Computed values

crystal  space group  case  method  remark  result
Si₅C  No. 156  -  DFT (PBEsol)  -  density of states within about 0.2 eV of the Fermi energy 0.108 states/eV per atom
CoAuSi2  Pmn21  (100) surface, 3.5 Å film  DFT (PBE)  -  density of states within about 0.2 eV of the Fermi energy 0.391 states/eV per atom
(112̄0)-oriented MoHfN₂ surface  No. 187  8.8 Å slab  DFT (PBEsol)  -  surface energy per unit area 2.39 J/m²
Mg4SeTe3  P-4m2  P substituting for Se, 1 in 4  PET-OMat-S (machine-learned potential)  -  ΔE_sub 2.00 eV
ZrSnS4  P2/m  sheet, 2 layers  r2SCAN meta-GGA  -  IP 6.91 eV
Fe3Ge2  P-6m2  -  DFT-LDA  -  density of states within about 0.2 eV of the Fermi energy 0.718 states/eV per atom; spin polarisation in the vicinity of the Fermi level -32.36 %; maximum site-projected spin moment 2.256 μB
GeSb₂Se₄  No. 160  nanosheet, layer number N = 1  rev-vdW-DF2  -  energy of cleavage 0.39 J/m²
Hf₃S₄Se₂  No. 8  nanosheet, layer number N = 1  vdW-DF-cx  doubtful  CBM effective mass 0.38 m_e